{"compound": "AlCuRu4Mo2", "space_group": "R-3m", "system": "neutral antisite molybdenum on the ruthenium sublattice (8-fold site), 32-site supercell", "method": "r2SCAN meta-GGA", "density of states within about 0.4 eV of the Fermi energy [states/eV per atom]": 0.405}
{"compound": "SnZr2", "space_group": "P4/nmm", "system": "gallium substituting for tin, 1/8 substitution", "method": "r2SCAN+D3(BJ)-ATM+SOC", "density of states within about 0.4 eV of the Fermi energy [states/eV per atom]": 0.788}
{"compound": "Co2GeO4 (cobalt orthogermanate)", "space_group": "Fd-3m", "system": "neutral antisite cobalt on the germanium sublattice, 28-site supercell", "method": "DFT (PBEsol)", "density of states within about 0.4 eV of the Fermi energy [states/eV per atom]": 0.753, "electron spin polarization in an energy window around EF [%]": -71.93, "cell spin magnetic moment [Bohr magnetons]": 28.54, "largest atomic spin magnetic moment [Bohr magnetons]": 2.505}
{"compound": "MoZr4Ge3", "space_group": "I4/mcm", "method": "r2SCAN meta-GGA", "density of states within about 0.4 eV of the Fermi energy [states/eV per atom]": 0.557, "arithmetic mean of the Voigt and Reuss shear moduli [GPa]": 76.15, "Hill Young's modulus EH [GPa]": 195.0, "second-order elastic constant C11 [GPa]": 280.1, "second-order elastic constant C12 [GPa]": 108.7, "second-order elastic constant C13 [GPa]": 70.96}